Formula, Space group, Functional, Heat of formation [eV/atom]
orthorhombic Cu₉Sn₂Rh, Immm, HSE06, 0.0